First-principles data

Compound  Symmetry  Functional  Result
monoclinic Mg₂Sn₃O₈  C2/m, No. 12  r²SCAN  average Bader charge of Mg 1.77 e; average Bader charge of Sn 2.53 e; average Bader charge of O -1.39 e
NdPt2Ge2  P4/nmm  r²SCAN  average Bader charge of Nd 1.68 e; average Bader charge of Pt -1.14 e; average Bader charge of Ge 0.30 e
orthorhombic Sr₃Hf₂O₇  Ccce, No. 68  r²SCAN  average Bader charge of Sr 1.61 e; average Bader charge of Hf 2.67 e; average Bader charge of O -1.45 e
tetragonal Ba₂AgAu₃Zn₄  P4̄m2, No. 115  r²SCAN  average Bader charge of Ba 1.32 e; average Bader charge of Ag -0.43 e; average Bader charge of Au -1.02 e; average Bader charge of Zn 0.22 e
tetragonal Nb₅Mo₄Cu  P4/mmm, No. 123  r²SCAN  average Bader charge of Nb 0.63 e; average Bader charge of Mo -0.57 e; average Bader charge of Cu -0.86 e
CaWO4  P2/c  r²SCAN  average Bader charge of Ca 1.65 e; average Bader charge of W 3.09 e; average Bader charge of O -1.19 e
Cs6H3IBr2  C2/m  r2SCAN+rVV10  average Bader charge of Cs 0.79 e; average Bader charge of H -0.77 e; average Bader charge of I -0.79 e; average Bader charge of Br -0.83 e
orthorhombic LaPtCuAl₅  Imm2, No. 44  r²SCAN  average Bader charge of La 1.48 e; average Bader charge of Pt -4.33 e; average Bader charge of Cu -2.68 e; average Bader charge of Al 1.11 e
orthorhombic SrCrN₂  Cmce, No. 64  r²SCAN  average Bader charge of Sr 1.52 e; average Bader charge of Cr 1.52 e; average Bader charge of N -1.52 e
Sr2AlO4  I4/mmm  r²SCAN  average Bader charge of Sr 1.58 e; average Bader charge of Al 2.59 e; average Bader charge of O -1.44 e
SrPdV2O8  P-3m1  r²SCAN  average Bader charge of Sr 1.71 e; average Bader charge of Pd 1.71 e; average Bader charge of V 2.26 e; average Bader charge of O -0.99 e
Sr3SiCl2  Immm  r2SCAN+rVV10  average Bader charge of Sr 1.42 e; average Bader charge of Si -2.40 e; average Bader charge of Cl -0.94 e
trigonal HfTaC  P3m1, No. 156  r²SCAN  average Bader charge of Hf 1.43 e; average Bader charge of Ta 0.64 e; average Bader charge of C -2.07 e
rhombohedral Y₂Ni₅Zn₁₂  R3̄m, No. 166  r²SCAN  average Bader charge of Y 1.68 e; average Bader charge of Ni -0.37 e; average Bader charge of Zn -0.13 e
tetragonal KBa₂AcF₈  I4̄m2, No. 119  r²SCAN  average Bader charge of K 0.90 e; average Bader charge of Ba 1.72 e; average Bader charge of Ac 2.47 e; average Bader charge of F -0.85 e
tetragonal ScPt₂Ga  I4/mmm, No. 139  r²SCAN  average Bader charge of Sc 1.63 e; average Bader charge of Pt -1.03 e; average Bader charge of Ga 0.43 e